Calculated properties

We ran rMS-RPBEl on Cr3Ir in Pm-3n (at 15 GPa) and found that its near-Fermi-level density of states (DOS, window half-width ≈ 0.2 eV) is 1.333 states/eV per atom.

When Ni6IrPt in No. 123 is calculated with TM, the near-Fermi-level density of states (DOS, window half-width ≈ 0.2 eV) is 1.356 states/eV per atom, the spin polarization P close to the Fermi level is -44.78 % and the maximum atom-resolved spin moment is 0.770 Bohr magnetons.

We ran PBEsol+SOC on Nb3CrAl2B2 in No. 156 (constrained to the Nb3CrAl2C2 lattice) and found that its near-Fermi-level density of states (DOS, window half-width ≈ 0.2 eV) is 0.444 states/eV per atom.

When Sr2MgGeN in No. 11 is calculated with r²SCAN (remark: doubtful), the near-Fermi-level density of states (DOS, window half-width ≈ 0.2 eV) is 0.538 states/eV per atom.

When NiGe2 (nickel digermanide) in No. 12 (ε_[100] = -1.5%, uniaxial) is calculated with r²SCAN, the near-Fermi-level density of states (DOS, window half-width ≈ 0.2 eV) is 0.313 states/eV per atom, the strain-induced change in total energy is 1.520 meV atom⁻¹ and the axial stress under uniaxial loading (tensile positive) is -2.091 GPa.

We ran r²SCAN on HfPd7 in No. 225 and found that its near-Fermi-level density of states (DOS, window half-width ≈ 0.2 eV) is 0.809 states/eV per atom.

When SrZnSn in No. 187 (constrained to the SrAgSn lattice) is calculated with LDA, the near-Fermi-level density of states (DOS, window half-width ≈ 0.2 eV) is 0.516 states/eV per atom.

When Zr3Co2Cu in No. 123 is calculated with WC, the near-Fermi-level density of states (DOS, window half-width ≈ 0.2 eV) is 0.982 states/eV per atom.

When TiMnTe4 in No. 12 ((100)-plane biaxial strain: +1.6%, cell clamped out of plane) is calculated with r2SCAN+rVV10, the near-Fermi-level density of states (DOS, window half-width ≈ 0.2 eV) is 0.409 states/eV per atom, the spin polarization P close to the Fermi level is 55.41 %, the maximum atom-resolved spin moment is 3.732 Bohr magnetons, the strain-induced change in total energy is 3.563 meV atom⁻¹ and the half-trace of the in-plane stress tensor (compression negative) is 1.338 GPa.

When Hf2V2C3 in No. 12 is calculated with vdW-DF3-opt1, the near-Fermi-level density of states (DOS, window half-width ≈ 0.2 eV) is 0.415 states/eV per atom.

When Co3Pt2Fe3 in No. 166 is calculated with GGA-PBEsol, the near-Fermi-level density of states (DOS, window half-width ≈ 0.2 eV) is 0.994 states/eV per atom, the spin polarization P close to the Fermi level is -68.47 % and the maximum atom-resolved spin moment is 2.848 Bohr magnetons.

When MgGeBi2 in No. 123 is calculated with r²SCAN (remark: doubtful), the near-Fermi-level density of states (DOS, window half-width ≈ 0.2 eV) is 0.468 states/eV per atom and the ⟨vF⟩ is 9.650 10⁵ m/s.

We ran LDA on CaFeSb2 in No. 129 (under 3 GPa) and found that its near-Fermi-level density of states (DOS, window half-width ≈ 0.2 eV) is 0.714 states/eV per atom, its maximum atom-resolved spin moment is 1.027 Bohr magnetons, its MCA energy density (+ easy axis, − easy plane) is -0.288 MJ/m³ and its orbital magnetic moment μL of the most magnetic species is 0.080 Bohr magnetons.

When CsBe4Sb3 in P4/mmm (on the lattice of CsBe4As3) is calculated with GGA-PBEsol, the near-Fermi-level density of states (DOS, window half-width ≈ 0.2 eV) is 0.101 states/eV per atom.

We ran AM05 on Mo in Im-3m (-1.2% uniaxial strain along [001]) and found that its near-Fermi-level density of states (DOS, window half-width ≈ 0.2 eV) is 0.614 states/eV per atom, its ⟨vF⟩ is 8.084 10⁵ m/s, its strain-induced change in total energy is 3.302 meV atom⁻¹ and its axial stress under uniaxial loading (tensile positive) is -5.401 GPa.

When CuO (copper monoxide) in No. 160 (+0.8% (0001) biaxial strain) is calculated with GGA-PBEsol, the near-Fermi-level density of states (DOS, window half-width ≈ 0.2 eV) is 1.200 states/eV per atom, the strain-induced change in total energy is 0.607 meV atom⁻¹ and the half-trace of the in-plane stress tensor (compression negative) is 1.107 GPa.

When Ta3Pd2 in No. 139 (+1.5% (100) biaxial strain) is calculated with GGA-PBEsol, the near-Fermi-level density of states (DOS, window half-width ≈ 0.2 eV) is 0.685 states/eV per atom and the half-trace of the in-plane stress tensor (compression negative) is 2.223 GPa.

When Nb2Mo5 in No. 12 (-1.5% (001) biaxial strain) is calculated with GGA-PBEsol, the near-Fermi-level density of states (DOS, window half-width ≈ 0.2 eV) is 0.521 states/eV per atom, the strain-induced change in total energy is 10.43 meV atom⁻¹ and the half-trace of the in-plane stress tensor (compression negative) is -7.044 GPa.

When 1T-zirconium(IV) telluride in No. 164 (ε_[1-100] = +1.6%, uniaxial) is calculated with rev-vdW-DF2, the near-Fermi-level density of states (DOS, window half-width ≈ 0.2 eV) is 0.328 states/eV per atom, the ⟨vF⟩ is 4.536 10⁵ m/s, the strain-induced change in total energy is 1.414 meV atom⁻¹ and the axial stress under uniaxial loading (tensile positive) is 1.033 GPa.

When CaMgCu2P2 in No. 164 is calculated with WC, the near-Fermi-level density of states (DOS, window half-width ≈ 0.2 eV) is 0.089 states/eV per atom.

When SrAuGe3 in No. 107 is calculated with BEEF-vdW, the near-Fermi-level density of states (DOS, window half-width ≈ 0.2 eV) is 0.312 states/eV per atom.

When LaTeSe2O in No. 129 ((001)-plane biaxial strain: +2.25%, cell clamped out of plane) is calculated with r2SCAN+rVV10, the near-Fermi-level density of states (DOS, window half-width ≈ 0.2 eV) is 0.167 states/eV per atom.

When Sc4Pd3Zn in P4/mmm is calculated with GGA-PBEsol (remark: doubtful), the near-Fermi-level density of states (DOS, window half-width ≈ 0.2 eV) is 0.682 states/eV per atom.

We ran GGA-PBEsol on Nb5Se4 in I4/m and found that its near-Fermi-level density of states (DOS, window half-width ≈ 0.2 eV) is 0.535 states/eV per atom, its Hill-averaged shear modulus GH is 59.81 GPa, its Young's modulus (Voigt–Reuss–Hill average) is 155.2 GPa, its elastic modulus C11 is 183.5 GPa, its elastic modulus C12 is 113.6 GPa and its elastic modulus C13 is 82.48 GPa.